Crystal & Space group & Functional & Least pitch of two waveguides at 450 nm [nm] \\
\hline
YI3 & R-3c & MPB, on r²SCAN with the gap of HSE06 & 605 \\